r2SCAN ΔSCF run on amorphous oxide with a metal composition of In:Ga:Zn = 4:2:3, O atom (neighbours In at 2.05 Å (which has 5 O), In at 2.06 Å (5 O), In at 2.14 Å (5 O); 2.54 Å from the defect) at an O vacancy with one H 3.5 Å away (charge -1; as H on metal; the missing O was bonded to 3 In and 1 Zn; the metals nearest to the vacant site are In at 1.9 Å, In at 2.2 Å, In at 2.2 Å, In at 2.4 Å and Zn at 2.9 Å) (remark: not checked against measurements; a learned potential made the glass; it may ionize in a larger cell; metals trap two of the electrons, and in HSE06 such forms are almost never as stable as charge +1; without the cell's charged background, about 0.2 eV higher per unit of positive charge) finished: O 1s chemical shift in binding energy, referenced to the average of all O sites in the defect-free film = -1.69 eV
r2SCAN ΔSCF on r2SCAN+rVV10 geometries run on clean (001)-oriented C54 TiSi₂ surface, O atom (bonded to C, and to Si and Ti of the surface; one of 2 alike) of intact adsorbed Mo(CO)6, adsorption density 0.64 nm⁻² (remark: not checked against measurements; the thin slab distorts; the surface is metastable, as it has a lower form; at best metastable, as a reacted form is lower) finished: core-level shift (CLS) of O 1s, after addition of the surface's pre-adsorption work function, with respect to O bound to C in the free hexacarbonylmolybdenum(0) molecule = -4.33 eV, initial-state part of the O 1s shift (relative to O bonded to C in gaseous hexacarbonylmolybdenum, after adding the adsorbate-free surface's work function) = -1.58 eV, final-state (screening) part of the O 1s shift (relative to O bonded to C in gaseous hexacarbonylmolybdenum, after adding the adsorbate-free surface's work function) = -2.75 eV
r2SCAN ΔSCF on HSE06 geometries run on amorphous SiO₂ with an amorphous HfO₂ overlayer, O atom (bonded to 3 Hf at 1.99 to 2.14 Å; 2.2 Å from the defect's centre; 5.0 Å into the amorphous HfO2 from the other interface) at interstitial H (charge -1; 5.2 Å into the amorphous HfO2 from the interface) in a stack (remark: atoms' shifts narrowly missed their lab check; one small model of the interface; includes a wider rearrangement of the stack) finished: O 1s core-level shift relative to the same atom in the defect-free structure = -0.19 eV
HSE06 ΔSCF run on amorphous InGaZn₄O₇ with an amorphous HfO₂ overlayer, O atom (bonded to 3 Zn at 1.97 to 2.06 Å and 1 In at 2.07 Å; 4.4 Å from the defect's centre; 2.8 Å into the amorphous InGaZn4O7 from the interface) at an O vacancy (charge +2; 0.6 Å into the amorphous InGaZn4O7 from the interface) in a stack (remark: atoms' shifts narrowly missed their lab check; one small model of the interface; includes a wider rearrangement of the stack) finished: O 1s core-level shift with respect to the mean binding energy in the interior of a-InGaZn₄O₇ without the defect = 0.33 eV